Computed values

## adsorbed Mg monomer at a type-B step (triangular microfacet) on Ti(0001)
transition-state theory on r2SCAN+rVV10 with PBEsol's prefactor results
remark: this method missed its lab check on barriers; the prefactor is assumed, and may be tenfold off
exchange rate per path for step descent at 25 °C: 7800 s⁻¹
exchange rate per path for step descent at 100 °C: 410000 s⁻¹
exchange rate per path for step descent at 250 °C: 3.7e+07 s⁻¹
exchange rate per path for step descent at 400 °C: 4.5e+08 s⁻¹

## isolated Al adatom at an Ag-alloyed B-type step edge on Al(111) (Ag in alternate edge sites)
transition-state theory on r2SCAN+rVV10 results
remark: this method missed its lab check on barriers; the adatom is metastable, as it's lower once it enters or rearranges the surface; the added element's arrangement is assumed; the prefactor is assumed, and may be tenfold off; only a scale, as the barrier is under 3 kT
exchange rate per path for step descent at 250 °C: 1.2e+11 s⁻¹
exchange rate per path for step descent at 400 °C: 2.3e+11 s⁻¹

## single In adatom at a close-packed step of Ag(100)
transition-state theory on RPBE with r2SCAN+rVV10's prefactor results
remark: the same calculation in r2SCAN+rVV10 missed its lab check on barriers; the prefactor is assumed, and may be tenfold off
exchange rate per path for step descent at 25 °C: 2.7e+07 s⁻¹
exchange rate per path for step descent at 100 °C: 2.6e+08 s⁻¹
exchange rate per path for step descent at 250 °C: 3.5e+09 s⁻¹
exchange rate per path for step descent at 400 °C: 1.5e+10 s⁻¹